Q: What does PBEsol give for CuFeCoSnGe (Pmma) (spins up-down-up-down) (remark: doubtful)?
A: The energy relative to the FM-initialized state is 42.01 meV per Fe atom.

Task: estimate the PBEsol result for MnOs6Ga6 (Immm) (remark: doubtful: it relaxed to a cell whose proportions differ from the given one's by over 8%).
Answer: density of states N(E) averaged over approximately E_F ± 0.4 eV 0.873 states/eV per atom, electron spin polarization in an energy window around E_F -1.71 % and largest atomic spin magnetic moment 3.888 Bohr magnetons

Q: What does rev-vdW-DF2 give for TaPt4Se10 (C2/m)?
A: The density of states N(E) averaged over approximately E_F ± 0.4 eV is 0.393 states/eV per atom.

Task: estimate the PBEsol result for MgCu2SiS2TeSe (Cc).
Answer: density of states N(E) averaged over approximately E_F ± 0.4 eV 0.382 states/eV per atom

Q: What does r2SCAN+rVV10 give for Sn5S7 (P-3m1)?
A: The mean atomic volume is 23 Å³ per atom.

Task: estimate the HSE06 result for NiMo (Pm-3m).
Answer: density of states N(E) averaged over approximately E_F ± 0.2 eV 0.615 states/eV per atom and average v_F 6.106 10⁵ m/s

Q: What does PBEsol give for cristobalite-type germanium dioxide (P41212)?
A: The cell length a is 4.983 Å, the c is 7.190 Å, the calculated density is 3.893 g/cm³, the average distance from each atom to its closest neighbor is 1.754 Å, the shortest O–neighbor distance in the first coordination shell is 1.754 Å and the longest center-to-vertex distance in the O coordination polyhedron is 1.758 Å.
When it is measured, a = 4.99, c = 7.06 Å (α-cristobalite type). When GeO2 (amorphous, vitreous) is measured, the density is 3.637 g/cm³ (298 K).

Q: What does PBEsol give for Sn2Cd6Se6TeS (Imm2)?
A: The mean atomic volume is 23 Å³ per atom.